First-principles data

Ta2MoCrN4(11-20) slab [P-6m2], t_film = 5.7 Å; r²SCAN+rVV10; density of electronic states g(E) within roughly 0.2 eV on either side of the Fermi level 0.340 states/eV per atom; near-EF spin polarization 22.08 %
Co2PtPd [P4/nmm]; SevenNet-l3i5 (machine-learned potential); elastic stiffness constant C44 105.8 GPa; νH 0.285; longitudinal wave velocity of the polycrystalline aggregate 4.463 km s⁻¹; isotropic aggregate VS 2.445 km s⁻¹; elastic-constant Debye temperature TD 341.7 K
MnPt2Ag [P2/m], gold atom occupying a platinum lattice site (Au_Pt), on 1 of 16 sublattice sites; GGA-PBEsol; density of electronic states g(E) within roughly 0.4 eV on either side of the Fermi level 0.658 states/eV per atom; total spin moment ms of the cell 0.000 μ_B; largest single-site spin moment (m_max) 3.463 μ_B
Y4RuIr2 [R-3m], neutral yttrium-on-ruthenium antisite (Y_Ru), 28-atom simulation cell; r²SCAN; average displacement of first-nearest-neighbor atoms away from the defect site 0.158 angstrom; largest displacement magnitude among host-lattice atoms 0.187 angstrom